Computed values

1. Zr2SnC MAX phase: DFT (r2SCAN) energy of formation -0.88 eV per atom
2. Na2CdGe2Se6 (Cc, #9), r2SCAN+rVV10 optimized structure: HLE17 calculated least direct gap 1.89 eV